DFT results

As<sub>2</sub>HgK<sub>4</sub> in R-3m, rhombohedral was studied in r²SCAN+rVV10 with independent particles and HSE06's gap, where its absorption coefficient at 1310 nm equals 0.00 per μm.
Within r²SCAN+rVV10 with independent particles and HSE06's gap, Hg2As3Br in C2/c is found to have an absorption coefficient at 1310 nm of 0.00 per μm.